non-crystalline Si3N4 with 4.3 surface NH2 and 4.3 surface NH per square nanometer, reaction N-H* + APTES → N-Si(OEt)2(C3H8N)* + EtOH (APTES = (3-aminopropyl)triethoxysilane), 1.16 nm² periodic slab model
functional: optB88-vdW//r2SCAN+rVV10
remark: r2SCAN+rVV10 missed its lab check on barriers; a higher saddle may lie on the way; crowded by its periodic images; its edge-sharing tetrahedra may be unusually reactive; one patch of a glass that a learned potential made; the slab has a lower form
activation energy Ea referenced to the adsorbed state: 1.50 eV

substitutional Pt on one Si site 0.6 Å below the Si-terminated C54-TiSi2(111) surface, indexed with a < b < c
functional: RPBE on rescaled rev-vdW-DF2 geometries
remark: the same calculation in rev-vdW-DF2 missed its lab check on pure metals; the clean surface is partly reconstructed; metastable, as a structure with a displaced host atom lies lower
E_f(Pt_Si) with respect to solid Pt and Si: 0.04 eV
segregation energy E_seg with respect to the same type of site at a depth of 4.4 Å (negative if this site is favoured): -0.18 eV

amorphous gallium zinc oxide with an atomic Ga:Zn ratio of 5:1, O atom (neighbours Ga at 1.84 Å (which has 4 O), Ga at 1.91 Å (3 O), Ga at 2.00 Å (5 O); 3.38 Å from the defect) at an O vacancy holding one H (charge 0; as H on metal; the missing O was bonded to 3 Ga; nearest metals Ga at 1.8 Å, Ga at 2.0 Å, Ga at 2.1 Å, Ga at 3.2 Å and Ga at 3.4 Å)
functional: r²SCAN
remark: not checked against measurements; a learned potential made the glass; it may ionize in a larger cell; this form is never the stable one in HSE06
¹⁷O isotropic hyperfine coupling constant: -72.5 MHz
smallest-magnitude principal component of the oxygen-17 hyperfine interaction: -63.7 MHz
¹⁷O hyperfine principal value (intermediate in magnitude): -64.0 MHz
principal ¹⁷O hyperfine coupling constant of largest magnitude: -89.8 MHz

the gas-phase dissociative ionization e⁻ + PMe2(iPr) → PMe2⁺ + iPr + 2 e⁻
functional: PBE0-D3(BJ)//ωB97X-D3(BJ)
remark: not checked against measurements
0 K thermochemical threshold energy: 10.72 eV

interstitial O in a non-crystalline In-Ga-Zn mixed oxide (In:Ga:Zn = 3:2:1 by moles of metal), at a site where it rests at charge 0 as a peroxide ion, with O bonded to In at 2.13 Å, and O bonded to In at 2.26 Å, In at 2.36 Å, In at 2.37 Å, Fermi level at the conduction band minimum, against ½O2
functional: HSE
remark: a learned potential made the glass; not checked against measurements, and a related check on crystals missed; a single hole may be bound too weakly; one site in one model
E_f (q = -1): 0.74 eV

CCHCCHCO adsorbed on the Ru (0001) facet
functional: RPBE//rev-vdW-DF2
remark: the same calculation in rev-vdW-DF2 missed its lab check
energy of formation from CH4(g), H2O(g) and H2(g): 6.91 eV

the reaction CH3OH* → CH3O* + H* on Al-terminated γ-TiAl(110)
functional: RPBE//rev-vdW-DF2
remark: not checked against measurements
reaction energy with each species adsorbed separately: -0.93 eV

isolated system of one neutral hydrogen atom and one neutral rhodium atom, lowest unrestricted SCF solution located
functional: scalar-relativistic r2SCAN
⟨S²⟩ at 0.05 Å: 0.00
⟨S²⟩ at 0.07 Å: 0.00
⟨S²⟩ at 0.1 Å: 0.00
⟨S²⟩ at 0.125 Å: 0.00
⟨S²⟩ at 0.15 Å: 0.00
⟨S²⟩ at 0.2 Å: 0.00

CoH(PF3)3 on Co/Si-terminated CoSi(100)
functional: RPBE//rev-vdW-DF2
remark: the same calculation in rev-vdW-DF2 missed its lab check
energy of formation from Co(s), HF(g), PH3(g) and H2(g): -4.67 eV

interface between bcc Mo(110) and B20-type PdAl(001), stack given from the bottom upwards, 20:6 matched surface cells, coherency strain up to 0.9%, azimuthal misorientation 5° between successive crystals' close-packed rows
functional: RPBE
remark: the same calculation in r2SCAN missed its lab check; an idealized interface
Wad of the Mo/PdAl interface with Mo below: 2.37 J m-2

reaction Mo(acac)3(g) + 9/4 Zn(C2H5)2(g) → Mo(s) + 9/4 Zn(g) + 9/4 CHCCCH(g) + 9/2 C2H4(g) + 6 CO(g) + 21/2 H2(g), acac: acetylacetonate
functional: ωB97M-V with measured sublimation enthalpies
remark: this method missed its lab check
enthalpy change of the reaction at 298 K: 21.59 eV

free-standing wurtzite (P6_3mc) GaN(0001) slab with 2 cation layers, 2×2 cell, with 1 × (N³⁻ added on the positive face and N³⁻ taken off on the negative face) per 35 Å² cell, faces named by its polarization as cut
functional: r2SCAN+rVV10
remark: not checked against measurements; the film left that phase as it relaxed, and what it became depends on the search; the phase may yet survive in DFT
avg. cation Bader charge, cation layer no. 1 from positive polar face: 1.63 e
avg. cation Bader charge, cation layer no. 2 from positive polar face: 1.31 e

amorphous indium gallium zinc oxide with an atomic ratio of In:Ga:Zn = 1:4:1, Ga atom (neighbours O at 1.86, 1.88, 1.88, 2.10 and 2.12 Å; nearest metal Ga at 2.88 Å; 5.93 Å from the defect) at an O vacancy holding one H (charge 0; as H on metal; the missing O was bonded to 2 Ga; nearest metals Ga at 1.8 Å, Ga at 2.5 Å, Zn at 2.7 Å, Ga at 2.8 Å and Zn at 3.0 Å)
functional: r²SCAN
remark: a learned potential made the glass; this form is never the stable one in HSE06
local s spin magnetization inside the PAW sphere: 0.004 electrons
p-electron spin moment of the atom within its PAW sphere: 0.003 electrons
d contribution to the atomic spin moment inside the PAW sphere: 0.001 electrons

low quartz (silica), F–H complex (F_O–H_i), net charge 0 e
functional: r²SCAN
remark: such values missed their lab check; the frozen core may make Si's shifts 10 to 20% too large
initial-state Si 2p core-level shift ΔEB with respect to the perfect crystal for the atom at 0.7 Å from the defect centre: -0.81 eV
initial-state Si 2p core-level shift ΔEB with respect to the perfect crystal for the atom at 3.0 Å from the defect centre: -0.19 eV
initial-state Si 2p core-level shift ΔEB with respect to the perfect crystal for the atom at 3.2 Å from the defect centre: -0.14 eV
initial-state Si 2p core-level shift ΔEB with respect to the perfect crystal for the atom at 3.4 Å from the defect centre: 0.18 eV
initial-state Si 2p core-level shift ΔEB with respect to the perfect crystal for the atom at 4.3 Å from the defect centre: -0.01 eV
initial-state Si 2p core-level shift ΔEB with respect to the perfect crystal for the atom at 4.6 Å from the defect centre: 0.06 eV

free-standing (100) slab of polar orthorhombic (Pca21) ZrO2 with 6 cation layers, c-axis polarization, 2 NH3 added to each side of the slab, in-plane cell area 26 Å²
functional: LDA on r2SCAN+rVV10 geometries
remark: not checked against measurements; sensitive to the arrangement of H
abs(E_vac(top face) − E_vac(bottom face)): 0.00 eV

otherwise clean Si0.5Ge0.5(001)(2×1) of an unrelaxed epilayer lattice-locked to silicon, −2.0% biaxial strain, reaction SiH2CH3* → SiH2* + CH3* (decomposition of an adsorbed fragment; the group's CH3 moves to a surface Si atom that is three or more bonds from its site, and its Si atom bonds to a surface Ge atom that is two bonds from its site) at the two atoms of one dimer (Si-SiH2CH3 and Si-H), 2.36 nm² simulation cell
functional: RPBE//r2SCAN+rVV10
remark: not checked against measurements; a state with two lone dangling bonds may have a lower, spin-polarized form; one random arrangement of the alloy
reaction energy, E(products) − E(reactants): 0.25 eV

amorphous InGaZnO4 (cooled at 270 K/ps), Ga atom (neighbours O at 1.85, 1.87 and 1.92 Å; H at 1.57 Å; nearest metal Zn at 3.04 Å; 1.57 Å from the defect) at an O vacancy holding two H (charge +2; as one H on metal and a hydroxyl; the missing O was bonded to 2 In and 1 Ga; nearest metals Ga at 1.8 Å, In at 2.4 Å, Zn at 2.9 Å, In at 3.0 Å and In at 3.7 Å)
functional: r²SCAN
remark: not checked against measurements; a learned potential made the glass; without the cell's charged background, about 0.2 eV higher per unit of positive charge; with the core hole its sign may differ
initial-state gallium 1s core-electron binding energy minus its mean value in the film without defects: 0.40 eV
initial-state chemical shift of the Ga 1s XPS binding energy from the same atom's defect-free value: 0.03 eV

C2H5N4 monocation in an aqueous medium, singlet, protonated at ring N ×2; ligand, in any protonation state: 3-amino-1,2,4-triazole
functional: B3LYP-D4/C-PCM with 12 explicit outer waters
average number of hydrogen bonds donated to outer-sphere water molecules: 4
avg. no. of H-bonds accepted from outer H₂O: 1.7

amorphous gallium zinc oxide with an atomic Ga:Zn ratio of 1:5, Zn atom (bonded to 3 O; 3.43 Å from the defect) at interstitial H (charge -1; as H on metal; nearest metals Zn at 1.7 Å, Zn at 1.8 Å, Zn at 2.6 Å, Zn at 3.3 Å and Zn at 3.3 Å)
functional: HSE06 on r2SCAN geometries
remark: such values missed their lab check; a learned potential made the glass; usually not the lowest form at this charge
⁶⁷Zn C_Q: 59.5 MHz

vacancy-compensated Ga-doped Hf0.5Zr0.5O2 (monoclinic, P21/c) with 18.8% Ga on cation sites and 4.69% vacancies on O sites, fully relaxed Hf13Zr13Ga6O61 supercell, one special quasi-random structure
functional: HSE
remark: the cell is held, and may deform if free
εr^S (static, mean): 17.2
lowest principal low-frequency permittivity at constant strain, electronic plus ionic: 15.7
intermediate principal low-frequency dielectric constant at constant strain, ionic plus electronic: 17.7
largest principal static dielectric constant at fixed strain: 18.3

amorphous indium gallium zinc oxide with an atomic ratio of In:Ga:Zn = 3:1:2, Ga atom (bonded to 4 O; to 5 O without the defect; 2.81 Å from the defect) at interstitial H (charge +1; as a hydroxyl; nearest metals In at 2.6 Å, In at 2.6 Å, In at 2.7 Å, Ga at 2.8 Å and Ga at 2.9 Å)
functional: LAK on r2SCAN geometries
remark: such values missed their lab check; a learned potential made the glass
⁷¹Ga C_Q: 21.1 MHz

an interstitial O2 molecule in amorphous In-Ga oxide (In:Ga = 2:1), at a site beside a void where it rests at charge 0 as a triplet O2 molecule, with O bonded to no metal, and O bonded to no metal
functional: DD-PBE0
remark: a learned potential made the glass; not checked against measurements, and a related check on crystals missed; one site in one model; includes a lasting rearrangement of the glass
charge-state transition level (0/2-) under the CBM: 0.51 eV
charge-state transition level (-/2-) under the CBM: 0.60 eV

gaseous Si(CH3)3(N(CH2)(CH3))
functional: ωB97X-D3(BJ)
electric dipole magnitude: 1.08 D

SiMeCl3 adsorbed on bare cubic TaN(100), distorted, coverage 0.65 per nm², reacted: split into SiCH3Cl2 (on Ta) and Cl (on Ta), 1 Si-Cl bond opened
functional: vdW-DF2
remark: the same calculation in r2SCAN+rVV10 missed its lab check; the thin slab distorts; the surface is metastable, as it has a lower form; other products may be lower
reactive adsorption energy relative to the gas-phase molecule (negative = exothermic): -2.89 eV

one In atom on free-standing graphene with a four-atom hole (one C and its three neighbours)
functional: r2SCAN+rVV10
remark: this method missed its lab check
binding energy at the most stable site, relative to the free atom (positive = bound): 2.41 eV
lowest-energy-site energy with respect to bulk indium: 0.24 eV
energy change from an adatom on the pristine sheet to the most stable site: -1.47 eV

Rh(C2H4) → Rh + C2H4 (gas phase)
functional: CCSD(T)//ωB97X-D3(BJ)
remark: not checked against measurements; a ground state's spin is unsure; an atom's spin-orbit lowering may be too small
bond strength (BDE, 0 K): 1.79 eV

wurtzite Al0.67Sc0.33N with In on 4.17% of the cation sites, stress-free, one quasi-random Al30Sc16In2N48 cell
functional: HSE
remark: the same calculation in r2SCAN+rVV10 missed its lab check
piezoelectric coupling coefficient kt^2: 20.6 %

F at the Σ9 (221)[1-10] symmetric tilt grain boundary in fcc Cu, one solute atom per 0.77 nm²
functional: GGA-PBEsol
remark: only its sign in r2SCAN was checked against measurements
effect of solute on work of separation, per solute atom, Rice-Wang (positive = cohesion-enhancing, negative = embrittling), without solute rearrangement to other surface sites: -1.51 eV

isolated system of one neutral potassium atom and one neutral iridium atom, lowest state found, E(AB) − E(A) − E(B)
functional: scalar-relativistic Hartree-Fock
remark: not checked against measurements
two-body interaction energy at 0.3 Å separation: 8397.7 eV
two-body interaction energy at 0.35 Å separation: 5632.6 eV
two-body interaction energy at 0.4 Å separation: 3886.8 eV
two-body interaction energy at 0.45 Å separation: 2737.9 eV
two-body interaction energy at 0.5 Å separation: 1976.8 eV
two-body interaction energy at 0.6 Å separation: 1103.1 eV

gaseous SnH2Me2, name: dihydridodimethyltin
functional: CCSD(T)//ωB97X-D3(BJ)
remark: not checked against measurements
vertical IE: 10.20 eV
adiabatic IP: 9.23 eV

molybdenum tribromide [P6_3/mcm]
functional: rev-vdW-DF2
remark: not checked against measurements; has imaginary modes; open d shells are described poorly without a U
formation free energy at 200 °C including harmonic vibrational contributions, with solid Mo and Br2 gas at 1 bar as reference states: -0.478 eV atom⁻¹
formation free energy at 300 °C including harmonic vibrational contributions, with solid Mo and Br2 gas at 1 bar as reference states: -0.421 eV atom⁻¹
formation free energy at 400 °C including harmonic vibrational contributions, with solid Mo and Br2 gas at 1 bar as reference states: -0.365 eV atom⁻¹

amorphous indium zinc oxide with an atomic In:Zn ratio of 1:1, Zn atom (neighbours O at 1.96, 1.97 and 2.01 Å; H at 1.75 Å; nearest metal Zn at 2.74 Å; 1.75 Å from the defect) at an O vacancy holding one H (charge +1; as H on metal; the missing O was bonded to 1 In and 3 Zn; nearest metals Zn at 1.9 Å, Zn at 2.0 Å, Zn at 2.2 Å, In at 2.4 Å and Zn at 3.0 Å)
functional: r²SCAN
remark: not checked against measurements; a learned potential made the glass; without the cell's charged background, about 0.2 eV higher per unit of positive charge; with the core hole its sign may differ
initial-state zinc 1s core-electron binding energy minus its mean value in the film without defects: 0.87 eV
initial-state chemical shift of the Zn 1s XPS binding energy from the same atom's defect-free value: 0.84 eV